Compound; Space group; Case; Functional; Migration barrier E_m for 3D O diffusion by the vacancy mechanism [eV]
pyrochlore Y2Ti2O7; Fd-3m; ion: O, by: vacancy, directions: 3; r2SCAN+U (on a learned potential's structures, which DFT didn't relax again where its forces were small, with any size correction from that potential's own relaxations); 0.46